Calculated properties

| Formula | Space group | System | Method | Result | measured |
|---|---|---|---|---|---|
| Ca3Zn | P-6m2 | - | DFT (LDA) | ΔHf 0.00 eV per atom | - |
| dicobalt boride | C2/m | - | DFT-r2SCAN | frequency of the lowest Γ-point optical mode (negative values denote imaginary frequencies) 183.8 cm-1 | - |
| YAg2Zn2 | I4/mmm | biaxially strained by +2.4% in the (110) plane | DFT-r2SCAN | cell volume per atom 19.8 A^3/atom | - |
| SrCdOTe | P63mc | - | DFT-HSE06 | theoretical E_gap 2.03 eV | - |
| K2SiP2 | Ibam | - | DFT-PBEsol | theoretical E_gap 1.15 eV | - |
| Sc2S | P4/nmm | -0.75% biaxial strain in the (100) plane | DFT-r2SCAN | cell volume per atom 20.3 A^3/atom | - |
| K2RbSc3Se6 | Cm | - | PET-MAD-S 1.6+D3(BJ) (machine-learned potential) | cell volume per atom 26.3 A^3/atom | - |
| CoPd3 | P4/mmm | biaxially strained by +2% in the (001) plane, cell otherwise fixed | DFT-PBEsol | magnetization M 0.75 μB/atom | unstrained CoPd3 (phase not stated): saturation moment per atom = 0.85 μB (extrapolated to 0 K and infinite field, magnetic induction) |
| VCu | P4/mmm | on the lattice of VPt | PET-OMat-S (machine-learned potential) | frequency of the lowest Γ-point optical mode (negative values denote imaginary frequencies) 164.1 cm-1 | - |
| Na2MgSnTe4 | P2/m | - | PET-OMAD-S (machine-learned potential) | ΔHf -0.60 eV per atom | - |
| CsK3Au2Sb2 | Pm | in the unit cell of CsK3Au2As2 | DFT-PBEsol | theoretical minimum vertical band gap 0.933 eV | - |
| CaHgI2 | R-3m | +4.5% biaxial strain in the (11-20) plane, other dimensions held | r²SCAN0 | theoretical E_gap 5.26 eV | - |
| GaAsSSe3 | P1 | - | DFT-r2SCAN | ΔHf -0.30 eV per atom | - |
| MgZn3Se2Te2 | P3m1 | biaxially strained by -1.2% in the (0001) plane | DFT-HSE06 | theoretical E_gap 1.65 eV | - |
| CaMg7O8 | P3m1 | - | DFT-HSE06 | cell volume per atom 12.4 A^3/atom | - |
| C15 ZrCo2 | - | uniaxial [001] strain of +0.8% | DFT-PBEsol | ρ0 × λ (∥ c) 8.241 10⁻¹⁶ Ω m²; strain energy 0.587 meV/atom; uniaxial stress (tension positive) 1.731 GPa | - |